Calculated properties

LaZnAl3 (I-4m2)
functional: PBEsol
density of states within about 0.2 eV of the Fermi energy: 0.295 states/eV per atom
GH: 36.32 GPa
modulus of elasticity (Hill average): 93.87 GPa
elastic stiffness c11: 122.2 GPa
elastic stiffness c12: 35.50 GPa
elastic stiffness c13: 58.91 GPa

VRuPtAu (Pmmm)
functional: rev-vdW-DF2
density of states within about 0.2 eV of the Fermi energy: 1.011 states/eV per atom
avg. Fermi velocity vF: 2.690 10⁵ m/s
degree of spin polarisation around EF: 47.57 %
maximum local spin moment: 0.847 μB

Ag2Pd2SnSb (P4mm)
functional: HISS+SOC
density of states within about 0.2 eV of the Fermi energy: 0.312 states/eV per atom

MoIr (P4/mmm)
functional: HSE06
density of states within about 0.2 eV of the Fermi energy: 0.360 states/eV per atom
avg. Fermi velocity vF: 9.687 10⁵ m/s

PtFe2Ni (R-3m)
functional: optB86b-vdW
density of states within about 0.2 eV of the Fermi energy: 0.979 states/eV per atom
avg. Fermi velocity vF: 3.265 10⁵ m/s
degree of spin polarisation around EF: -64.41 %
maximum local spin moment: 2.718 μB

Pb4CGe3 (P-4m2), +1.5% equibiaxial strain in (001)
functional: HSEsol
density of states within about 0.2 eV of the Fermi energy: 0.218 states/eV per atom
elastic strain energy: 3.078 meV per atom
mean in-plane stress σ∥ (positive = tensile): 1.100 GPa

RhNiCu2 (Fm-3m), lattice fixed to that of RhNiZn2
functional: PBEsol
density of states within about 0.2 eV of the Fermi energy: 1.431 states/eV per atom
avg. Fermi velocity vF: 1.771 10⁵ m/s
degree of spin polarisation around EF: -67.29 %
maximum local spin moment: 0.624 μB
Drude ħω_p (rms average over x, y and z): 4.614 eV
direction-averaged ρλ: 7.692 10⁻¹⁶ Ω m²

Ag3CuIn2 (Pm), +1.5% shear strain between [001] and [010]
functional: HSE06
density of states within about 0.2 eV of the Fermi energy: 0.228 states/eV per atom
elastic strain energy: 0.492 meV per atom
τ_shear: 0.506 GPa

Mg3Zr2Ru (P4/mmm)
functional: TM
density of states within about 0.2 eV of the Fermi energy: 0.920 states/eV per atom

Sc2RhZn (P4/mmm)
functional: vdW-DF3-opt1
density of states within about 0.2 eV of the Fermi energy: 0.647 states/eV per atom

CaRh3SiGe (P-6m2)
functional: HSE06
density of states within about 0.2 eV of the Fermi energy: 0.211 states/eV per atom
GH: 89.62 GPa
modulus of elasticity (Hill average): 226.6 GPa
elastic stiffness c11: 251.6 GPa
elastic stiffness c12: 76.54 GPa
elastic stiffness c13: 119.2 GPa

nickel monoboride (NiB) (Pnma)
functional: HSE06
density of states within about 0.2 eV of the Fermi energy: 0.239 states/eV per atom

Zn2SeTe (R-3m), on the lattice of Sn2SeTe
functional: r²SCAN+SOC
density of states within about 0.2 eV of the Fermi energy: 0.745 states/eV per atom

fluorite-type CoSi2 (Fm-3m), -3% uniaxial strain along [111]
functional: r2SCAN
density of states within about 0.2 eV of the Fermi energy: 0.321 states/eV per atom
avg. Fermi velocity vF: 7.783 10⁵ m/s
Drude ħω_p (rms average over x, y and z): 6.589 eV
intraband plasma energy for polarisation parallel to the basal plane: 6.563 eV
intraband plasma frequency ωp (E ∥ c): 6.641 eV
direction-averaged ρλ: 9.277 10⁻¹⁶ Ω m²
experiment: unstrained CoSi2 (Fm-3m): plasma energy = 5.8 eV (optical)

anti-NiAs-type niobium nitride
functional: mBEEF
density of states within about 0.2 eV of the Fermi energy: 0.191 states/eV per atom
avg. Fermi velocity vF: 4.574 10⁵ m/s

Hf3CN2 (P-62m)
functional: r2SCAN
density of states within about 0.2 eV of the Fermi energy: 0.638 states/eV per atom
Drude ħω_p (rms average over x, y and z): 4.605 eV
intraband plasma energy for polarisation parallel to the basal plane: 4.025 eV
intraband plasma frequency ωp (E ∥ c): 5.586 eV
direction-averaged ρλ: 9.912 10⁻¹⁶ Ω m²
ρλ figure of merit for basal-plane transport: 13.54 10⁻¹⁶ Ω m²